Q: What does r2SCAN+rVV10 give for MAX-phase GaTi₂N?
A: The energy of cohesion is 5.79 eV/atom.

Q: What does r2SCAN give for chalcopyrite ZGP?
A: The energy of cohesion is 3.32 eV/atom.

Q: What does r2SCAN+rVV10 give for cubic Sn₂Ir (Fm3̄m)?
A: The energy of cohesion is 5.16 eV/atom.

Q: What does r2SCAN give for gray antimony (Sb)?
A: The energy of cohesion is 2.54 eV/atom.
As measured, it has a cohesive energy of 2.73 eV per atom (rhombohedral, atomization enthalpy at 298 K).